Computed values

Crystal, System, Functional, Wiberg bond order from As to the ligand's phenolic O, As–OH Wiberg bond index
aqueous [As(C6H4O2)(OH)] complex, "trigonal pyramidal, singlet, ligand bound by 2 phenolic O; ligand, in any protonation state: catecholate", ωB97M-V/SMD//B3LYP-D4 with no outer waters, 0.73, 0.82